At the r2SCAN meta-GGA level, CrAg5 in Cmmm shows a net magnetization of 0.7 μB/atom.
According to SCAN+rVV10, VNi7 in Fm-3m (+2% biaxial strain in the (001) plane) has a net magnetization of 0.3 μB/atom.
According to LDA+U, H4MnO2Cl2 in C2/m (remark: not the ground state) has a net magnetization of 0.6 μB/atom.
According to r2SCAN meta-GGA, Os4FeGa5 in P4/mmm has a net magnetization of 0.2 μB/atom.
At the DFT-LDA level, L12 UPb3 shows a net magnetization of 0.0 μB/atom.
At the DFT (PBEsol) level, Pd5Ni4 in Immm (spins alternating (100) planes) shows a net magnetization of 0.0 μB/atom.
At the HSE06 hybrid DFT level, IrCoAl2 in P4/mmm shows a net magnetization of 0.1 μB/atom.
According to DFT (PBEsol), KGdSSe in R3m has a net magnetization of 1.8 μB/atom.
At the DFT (PBEsol) level, MnFe2Ni8 in C2/m (+1.2% uniaxial strain along [100]) shows a net magnetization of 1.2 μB/atom.
At the LDA (VWN) level, Ti4CoCu in P4/mmm (+1% biaxial strain in the (110) plane) shows a net magnetization of 0.0 μB/atom.
According to HISS, UAgSb2 in P4/nmm has a net magnetization of 0.6 μB/atom.
According to DFT (PBEsol), AlB2-type chromium diboride (+2% biaxial strain in the (0001) plane, other dimensions held) has a net magnetization of 0.2 μB/atom.